* triclinic AgIrAu10 [P-1]: DFT-HSE06 (remark: doubtful: the cells may be in different spin or electronic states, so their differences needn't come from the stated change) energy of mixing from IrAu5 and AgAu5 in the C2/m structure 22.37 meV/atom